According to r²SCAN, dilute-limit Si incorporation in hexagonal Ta3GaC2 (P6_3/mmc, #194) (remark: it replaces Ga; with a chemical potential of -0.29 eV for the replaced atom) has a solution energy E_sol (elemental solute reference) of 0.05 eV.
At the r²SCAN level, dilute-limit Co incorporation in cubic perovskite SrNbO3 (remark: it replaces Nb; with a chemical potential of -0.12 eV for the replaced atom) shows a solution energy E_sol (elemental solute reference) of 1.74 eV.
At the r²SCAN level, dilute B on the Si site (BSi) in orthorhombic Ru2Si (Pnma, #62) (remark: with a chemical potential of -1.32 eV for the replaced atom) shows a solution energy E_sol (elemental solute reference) of 0.49 eV.
According to r²SCAN, a dilute Sn solute in Mn3Pd5 (Cmmm) (remark: it replaces Mn; with a chemical potential of -0.88 eV for the replaced atom) has a solution energy E_sol (elemental solute reference) of -1.35 eV.